Calculated properties

1. GaNi<sub>15</sub>Ti<sub>4</sub> (P4/mmm, #123): DFT-r2SCAN magnetic moment 0.01 μB per atom
2. Ga<sub>4</sub>Ni<sub>3</sub>RuY<sub>2</sub> (P-4m2, #115): DFT-r2SCAN mean Bader charge (Y) 1.77 e, mean Bader charge (Ni) -0.71 e, mean Bader charge (Ru) -0.92 e, mean Bader charge (Ga) -0.12 e
3. CuNi<sub>5</sub>Zn<sub>3</sub> (P-62m, #189): DFT-r2SCAN magnetic moment 0.11 μB per atom
4. Cd<sub>2</sub>Cs<sub>3</sub>F<sub>9</sub>Hg (P-3m1, #164): DFT-r2SCAN electrons per atom (filled shells, F 2p) 5.8, band centre from the valence band top (filled shells, F 2p) -2.11 eV
5. RbTl2PaTe4 (P2/m): r2SCAN+rVV10 hole mass (at 8° from a) 0.42 m_e, hole mass (along b) 0.78 m_e, hole mass (at 8° from the normal to the ab plane) 2.0 m_e
6. KLi2NpBr6 (R3): r2SCAN+rVV10 volume 29.3 Å³ per atom
7. As<sub>4</sub>Hf<sub>2</sub>ScZr (P2/m, #10): DFT-r2SCAN quadrupole coupling size (Zr) 4.11 MHz, highest NQR line (Zr) 1.13 MHz
8. Mg14ZnGa (P-6m2): DFT-r2SCAN theoretical band gap 0.00 eV
9. NaPbScF6 (P-31c): DFT-r2SCAN mean Bader basin volume (Na) 8.0 Å³, mean Bader basin volume (Pb) 22.7 Å³, mean Bader basin volume (Sc) 8.1 Å³, mean Bader basin volume (F) 17.0 Å³
10. CuGaHf (P-6m2, #187): DFT-r2SCAN states at Fermi level with spin-orbit coupling 0.20 per eV per atom
11. Ca<sub>10</sub>O<sub>26</sub>P<sub>6</sub> (P-3, #147): DFT-r2SCAN mean Bader basin volume (Ca) 11.9 Å³, mean Bader basin volume (P) 2.7 Å³, mean Bader basin volume (O) 14.7 Å³
12. C<sub>7</sub>H<sub>7</sub>ClO<sub>2</sub>S (P2<sub>1</sub>/c, #14): r2SCAN+rVV10 shifted to the HSE06 gap onset of direct absorption at 1 per μm 4.82 eV, theoretical onset above band gap 0.01 eV, onset of direct absorption at 10 per μm 4.84 eV, direct absorption at 589 nm 0.00 per μm, efficiency of an ideal solar cell 0.5 μm thick by direct absorption 0.0 %
13. LaMoOP (P4/nmm, #129): DFT-r2SCAN quadrupole coupling size (O) 0.755 MHz, highest NQR line (O) 0.227 MHz
14. AlCu<sub>5</sub>Si (Cmcm, #63): DFT-r2SCAN permittivity at 633 nm (ε1) -11, permittivity at 633 nm (ε2) 21
15. dissakisite Al<sub>2</sub>CaHLaMgO<sub>13</sub>Si<sub>3</sub>: DFT-r2SCAN shear modulus 80.5 GPa, Young's modulus 201 GPa, Poisson ratio 0.25, density 3.93 g/cm³, hydrostatic bulk modulus 132 GPa, universal anisotropy index 0.26
16. Ca<sub>2</sub>OSe (P4/nmm, #129): DFT-HSE06 theoretical least direct gap 3.52 eV, theoretical band gap with spin-orbit coupling 3.45 eV
17. Ba<sub>2</sub>SiZn<sub>3</sub> (Fmmm, #69): DFT-r2SCAN width of hyperbolic range 0.00 eV, mean interband ε2 from 800 to 2500 nm 36
18. VRhAu (Cmcm): DFT-r2SCAN states at the Fermi level per eV per atom of its element (V 3d) 0.94, states at the Fermi level per eV per atom of its element (Rh 4d) 0.46, states at the Fermi level per eV per atom of its element (Au 5d) 0.093
19. PtRh<sub>2</sub>Y<sub>3</sub>Zn<sub>3</sub> (P-62m, #189): DFT-r2SCAN unscreened plasma energy of free electrons 3.98 eV, least unscreened plasma energy over polarisations 3.53 eV, lowest plasmon 12.69 eV, plasmonic quality −ε1/ε2 at 633 nm 0.14, sunlight absorbed by an opaque piece 38 %, daylight through a 10 nm film 25 %
20. C<sub>2</sub>MgO<sub>6</sub>Ra (R-3m, #166): DFT-r2SCAN r2SCAN gap without the coupling 4.85 eV
21. Cu<sub>2</sub>FeIn<sub>2</sub>PdZr<sub>2</sub> (P-4m2, #115): DFT-r2SCAN mean Bader basin volume (Zr) 14.4 Å³, mean Bader basin volume (Fe) 16.1 Å³, mean Bader basin volume (Pd) 20.2 Å³, mean Bader basin volume (Cu) 15.5 Å³, mean Bader basin volume (In) 18.8 Å³
22. Cl<sub>6</sub>FrTl<sub>5</sub> (C2/m, #12): r2SCAN with spin–orbit coupling valence spin splitting 0.00 meV, valence spin splitting coefficient α 0.00 eV Å, conduction spin splitting 0.00 meV, conduction spin splitting coefficient α 0.00 eV Å
23. La<sub>2</sub>MgN<sub>2</sub> (I4/mmm, #139): DFT-r2SCAN nearest neighbours (Mg–N) 2.22 Å, nearest neighbours (La–N) 2.47 Å
24. AcBrClF (R3m): r2SCAN+rVV10 electrons per atom (filled shells, Ac 6d) 1.0, band centre from the valence band top (filled shells, Ac 6d) -2.45 eV, electrons per atom (filled shells, Ac 5f) 0.4, band centre from the valence band top (filled shells, Ac 5f) -2.10 eV, electrons per atom (filled shells, Br 4p) 5.3, band centre from the valence band top (filled shells, Br 4p) -0.76 eV